Simulation summary

The (11-20) surface of HfTaCN in P3m1 (4.6 Å film) was studied in r2SCAN+D3(BJ), where its vacuum work function equals 3.96 eV.
The (110) surface of GdPd2In in Fm-3m (4.8 Å film) was studied in DFT (PBEsol), where its vacuum work function equals 3.17 eV.
A (100) film of La2Pd2Sn (about 12 Å thick (on the ordered crystal's own axes), with Sm for the outermost La) was studied in DFT (PBEsol), where its vacuum work function equals 2.82 eV.
Within PBEsol+D3(BJ), the antifluorite dimagnesium carbide (110) surface (3.8 Å film) is found to have a vacuum work function of 3.66 eV.